DFT results

Crystal  Space group  Functional  me* [m₀]
AlPS4  C2/m  HLE16  0.67